DFT results

HSE06 hybrid DFT predicts that MgPt₃O₆ (Cmmm) has a computed energy gap of 1.33 eV.
HSE06+D3 gives BiCuSe₂ (Pnma) a computed energy gap of 1.10 eV.